DFT results

According to LAK on r²SCAN geometries, an O atom (bonded to 2 In, 1 Ga and 1 Zn; 3.47 Å from the defect) at interstitial H (charge +1; as a hydroxyl; nearest metals Ga at 2.3 Å, In at 2.6 Å, In at 2.7 Å, In at 2.9 Å and In at 2.9 Å) in a-In–Ga–Zn–O with cation ratio In:Ga:Zn = 2:3:1 (remark: such values missed their lab check; a learned potential made the glass) has a ¹⁷O quadrupolar coupling constant C_Q of -2.41 MHz.
According to r2SCAN, an O atom (bonded to 1 Ga and 3 Zn; 2.97 Å from the defect) at interstitial H (charge -1; as a hydroxyl; nearest metals Zn at 2.5 Å, In at 2.6 Å, Zn at 2.9 Å, In at 2.9 Å and Zn at 3.4 Å) in a-In–Ga–Zn–O with cation ratio In:Ga:Zn = 1:1:4 (remark: such values missed their lab check; a learned potential made the glass; metals trap two of the electrons, and in HSE06 such forms are almost never as stable as charge +1; includes a lasting rearrangement of the glass) has a ¹⁷O quadrupolar coupling constant C_Q of 2.89 MHz and a η (EFG) of 0.87.
At the HSE06 level, an indium dangling bond with two P neighbours and one O neighbour plus an added F atom, near a HfO$_2$/InP(001) (In-terminated) interface (within InP at 1.0 Å from interface 2, formed by HfO$_2$ and the lower InP(001) surface ending in a cation plane) (remark: one site in one model; the site was built around H, so may be tight; a lower structure may be missing; the passivant doesn't stay bonded at the defect; the defect moves or rebonds away from this site; its depth differs with its charge; not checked against measurements) shows a passivation reaction energy E$_r$ (products minus reactants) using F$_2$ molecules as the reference, with the Fermi level halfway between the InP band edges of -3.21 eV and a ΔE$_{pass}$ for HF → 1/2 H$_2$ passivation (exothermic < 0), E$_F$ at midgap of InP of -0.31 eV.
At the r2SCAN level, Fe on Nb's site in NbSi2 in P6222 shows a Fe Bader charge of 0.25 e, an atomic magnetic moment of iron of 2.20 μ_B, a defect relaxation volume of -6.2 Å^3, a shortest iron-silicon distance of 2.55 angstrom and a shortest iron-niobium distance of 3.25 angstrom.
At the r2SCAN level, an In atom (with a share of the trapped electrons; neighbours O at 2.18, 2.19, 2.23 and 2.56 Å; nearest metal In at 2.95 Å; 1.73 Å from the defect) at an O vacancy with one H 3.5 Å away (charge -1; as H on metal; the missing O was bonded to 2 In and 1 Ga; the metals nearest to the vacant site are In at 1.7 Å, In at 1.8 Å, In at 2.1 Å, In at 3.0 Å and In at 3.6 Å) in a-In–Ga–Zn–O with cation ratio In:Ga:Zn = 4:1:1 (remark: not checked against measurements; a learned potential made the glass; it may ionize in a larger cell; metals trap two of the electrons, and in HSE06 such forms are almost never as stable as charge +1; without the cell's charged background, about 0.2 eV higher per unit of positive charge; with the core hole its sign may differ) shows an In 1s binding energy shift without final-state effects, relative to the In average in the defect-free film of 0.45 eV and a change in the atom's initial-state In 1s binding energy on introducing the defect of 0.20 eV.
According to ωB97M-V/SMD//B3LYP-D4, Cd–Se bond cleavage in Cd(OH)(H$_2$O)$_2$-SeH (a cluster model of CdSe) by HCl in aqueous solution (via initial addition of the incoming ligand to the metal, 1 M etchant as a preformed complex, 3 added explicit waters) (remark: this method missed its lab check; includes the metal's uptake of water; the metal may hold too few waters) has a Gibbs free energy of the reactant complex relative to the separated reactants at 25 °C of -77.0 kJ/mol, a TS1 Gibbs energy minus the sum of the isolated reactant Gibbs energies (Cd-Cl formation, Cd-O scission, T = 25 °C) of -68.3 kJ/mol, a Gibbs energy with respect to the infinitely separated reactants of the intermediate with the bond intact and a new group other than water coordinated to the metal at 25 °C of -90.4 kJ/mol, a Gibbs free energy change ΔG on going from the separated reactants to the second TS (Cd–Se scission) at 25 °C of -42.6 kJ/mol and a Gibbs energy ΔG of the post-reactive complex relative to the reactants at infinite separation (25 °C) of -52.3 kJ/mol.
At the r²SCAN+rVV10 level, the reaction F* + H* → HF(g) (recombinative desorption) at two neighbouring top atoms (Ge-F and Ge-H) on Si(111) surface with all other surface sites capped by H (surface cell area 1.15 nm²) (remark: this method missed its lab check on barriers; a state with two lone dangling bonds may have a lower, spin-polarized form) shows an activation energy barrier (E$_a$) of 1.84 eV, a backward barrier from the adsorbed products of 0.11 eV and an E$_a$,overall incl. desorption (largest energy increase from any state to a later one) of 2.13 eV.
According to r2SCAN, interstitial N at the coincidence interface of Si-terminated NiSi2(111) with O-terminated α-quartz SiO2(0001) (preferred interstitial site, one solute in every 0.88 nm², 7:4 surface cells coincident, 19.1° twist, SiO$_2$ lattice strained by 2.4% and 2.4%) (remark: not checked against measurements; an idealized interface, with no sites tried inside the SiO2; the partner has distorted) has a segregation energy, E$_{seg}$, with the solute at an interstitial site in bulk NiSi$_2$ as reference (negative for attraction) of -2.70 eV.
According to r²SCAN+rVV10//rev-vdW-DF2, deposition of solid W from gaseous W(CO)$_6$ and CH$_3$CH$_2$OH by W(CO)$_6$ + 4 CH$_3$CH$_2$OH → W + 6 CH$_3$CHO + 2 CO$_2$, with all other species gaseous (remark: this method missed its lab check, putting depositions too far uphill) has a ΔE$_{el}$ for the reaction of 1.17 eV, a Gibbs reaction energy at 200 °C, all gases at 1 bar each of -1.27 eV, a Gibbs reaction energy at 300 °C, all gases at 1 bar each of -1.70 eV and a Gibbs reaction energy at 400 °C, all gases at 1 bar each of -2.12 eV.
According to PBEsol, P substituting for Ru at the coincidence interface of RuAl(110) with Ti(0001) (one solute atom per 1.26 nm², matched at 10:18 surface cells, rotated by 5.3°, Ti strained by -2.2% and -4.2%) (remark: the same calculation in r2SCAN missed its lab check; an idealized interface, with no sites tried inside the Ti; the conductor would break within itself first) has a Rice-Wang embrittlement energy per solute atom, signed negative for embrittlers and positive for cohesion enhancers, solute ending up on the RuAl fracture surface of -1.55 eV.
According to HSE06, a Rh-on-Al substitution ($\mathrm{Rh_{Al}}$) in alpha-Al$_2$O$_3$ (charge +1, spin 1/2, about C1 symmetry, nucleus: O with 3 Al at 1.86 to 2.01 Å and 1 Rh at 1.95 Å, 1.95 Å from the atom with the most spin) has a ¹⁷O isotropic hyperfine coupling constant of -6.72 MHz, an anisotropic part b of the ¹⁷O hyperfine interaction (A∥ = a$_{iso}$ + 2b) of -11.0 MHz, a ¹⁷O quadrupole coupling constant of -4.95 MHz, a quadrupole asymmetry parameter of 0.39, a spin density integrated over the atom's Voronoi cell of 0.055 electrons and a l = 0 projected spin population in the atom's PAW sphere of 0.001 electrons.
According to r²SCAN+rVV10, the band of the O-H stretch of hydrogen-bonded OH bonded to Ga (one mode per cell) at the reacting site after the step O-H* + Si(OEt)4 → O-Si(OEt)3* + EtOH on amorphous InGaZnO4 with 6.9 OH per nm² (1.2 nm² cell) (remark: such values missed their lab check in r2SCAN+rVV10; one small patch, and a learned potential made the glass; the product may have lower forms; rough for a hydrogen-bonded group) has a Morse-corrected vibrational frequency of 3424 cm-1.
At the HSE06-D3//r²SCAN+rVV10 level, Ti(NMe2)4 adsorbed on chlorinated rutile TiO2(110), with 2.6 terminal Cl and 2.6 bridging Cl per nm² (associative (non-dissociative) adsorption at 0.87 nm⁻²) (remark: not checked against measurements; the program warned about an electronic state; the gap nearly closes, so it's sensitive to the cell and method; depends on the slab's thickness) shows an E$_{slab}$+ads − E$_{slab}$ − E$_{ads}$,free of -1.13 eV.
According to rev-vdW-DF2, the band of the C-C stretch of CH2 bonded to C and two Ru (mixed with the scissor of CH2 bonded to C and two Ru; one mode per cell) at the reacting site after the step Et* → CH2=CH2* + H* (earlier: Et is adsorbed alone) on clean Ru(0001) (1.0 nm² supercell) (remark: the product may have lower forms) has a mean length of the bonds involved in the stretch of 1.454 angstrom.
At the rev-vdW-DF2 level, a cluster of 6 Sn atoms on a WS$_2$ monolayer (lowest-energy structure found, unreacted with the surface) (remark: the same calculation in r2SCAN+rVV10 missed its lab check) shows an average adatom–adatom binding energy per atom of the cluster, isolated-adatom reference (positive = attractive) of 1.73 eV, a dissociation energy for loss of one atom as an isolated adatom of 2.41 eV, a ΔE of fission into supported clusters of size 4 and 2 of 2.73 eV and a ΔE of fission into supported clusters of size 3 and 3 of 3.23 eV.
At the HSE06 ΔSCF on r²SCAN geometries level, an O atom (neighbours Ga at 1.97 Å (which has 5 O), Ga at 2.05 Å (6 O), In at 2.33 Å (6 O), In at 2.33 Å (6 O)) in a-InGaO (In:Ga = 3:1) (defect-free quenched configuration #6) (remark: not checked against measurements; a learned potential made the glass) shows an O 1s core-level binding energy shift relative to the O average in the defect-free film of -0.47 eV.
According to r2SCAN, an O atom (bonded to 3 Ga at 1.85 to 2.04 Å) in Ga$_2$O$_3$ with an amorphous structure (defect-free quenched configuration #8) (remark: such values missed their lab check; a learned potential made the glass) has a ¹⁷O quadrupolar coupling constant C_Q of 5.60 MHz and a η (EFG) of 0.49.
At the DD-PBE0 on HSE06 geometries level, Nb on Hf's site next to Si on Hf's site in monoclinic HfO2 in P21/c (charge -1, spin 1, about C1 symmetry, nucleus: Hf with 7 O at 2.05 to 2.27 Å, 3.46 Å from the atom with the most spin) shows a spin density integrated over the atom's Voronoi cell of 0.006 electrons.
At the ωB97X-D3(BJ) level, the transition structure for formation of SiClF$_3$ and SiCl$_3$F via gas-phase ligand exchange of SiF$_4$ with SiCl$_4$ (singlet-state reaction) shows a distance between the Si and F atoms of the bond being broken of 1.89 angstrom, a Si-F Mayer bond order (breaking bond) of 0.56, a distance between the Si and Cl atoms of the bond being broken of 2.29 angstrom, a Si-Cl Mayer bond order (breaking bond) of 0.67, a forming Si–Cl bond length of 2.17 angstrom and a Si–Cl Mayer bond order (forming bond) of 0.83.
According to r2SCAN, cleavage on the (110) plane of Si2N2O in Cmc21 (sinoite structure, axes c < b < a) (remark: this method missed its lab check; leaves out plastic flow and lattice trapping) has a mode I critical stress intensity factor from the Griffith criterion, minimized over crack-front directions of 0.98 MPa m^0.5 and a maximum Griffith mode-I fracture toughness over crack-front directions of 1.02 MPa m^0.5.
At the r²SCAN+rVV10 level, the reaction AsH3(g) + CH3* → AsH2* + CH4(g) (exchange with a surface group; the molecule's H atom bonds to the surface group's C atom, and the rest of the molecule stays on the surface) at a surface Al atom on otherwise clean AlSb(110) (a neighbouring Sb bears H, 1.61 nm² cell) (remark: not checked against measurements) shows an energy barrier measured from the adsorbed state of 0.99 eV, a transition-state energy relative to the separated reactants of 0.11 eV and a backward barrier from the adsorbed products of 1.12 eV.
According to HSE06 on r²SCAN+rVV10 geometries, wurtzite GaN co-doped with Be (12.5% of cation sites) and Sn (12.5% of cation sites) (zero stress, one Ga$_{36}$Be$_6$Sn$_6$N$_{48}$ special quasirandom structure (SQS)) (remark: this method missed its lab check) has a calculated energy gap (counting any defect levels) of 2.36 eV.
According to PBEsol ΔSCF on r²SCAN geometries, a Ti atom (bonded to 5 N at 2.03 to 2.12 Å and 1 O at 2.21 Å; bonded to the added O; 4.2 Å into the electrode from the electrode's outer plane) at O on N's site (4.2 Å into the electrode from the electrode's outer plane) in a stack of amorphous HfO2 between TiN(001) electrodes (remark: atoms' shifts narrowly missed their lab check; one small model of the interface; the stack has a lower, rebuilt form) has a Ti 2p3/2 BE (vs. E$_F$, calibrated to one measured line) of 455.55 eV, a Ti 2p core-electron binding energy (CEBE) minus its mean inside the electrode without the defect of -0.06 eV, an initial-state component of the Ti 2p binding-energy shift, referenced to the average peak position inside the electrode in the defect-free structure of 0.03 eV and a final-state contribution to the Ti 2p core-level shift relative to the mean line inside the electrode without the defect of -0.09 eV.
At the PBEsol ΔSCF on r²SCAN+rVV10 geometries level, a Ga atom (in a molecule with no bond to the surface; bonded to 2 C) of intact adsorbed GaMe3 on bare β-Si3N4(10-10) (coverage 0.76 per nm²) (remark: not checked against measurements; partly dissociated, with a bond stretched by over 18%; at best metastable, as a reacted form is lower; less sure, as electrons probably drifted into a level that the hole pulls down; a charge-transfer final state, so the main line may lie higher) shows a Ga 2p3/2 BE shift vs. Ga with 3 C neighbors in gaseous Me3Ga of 2.15 eV.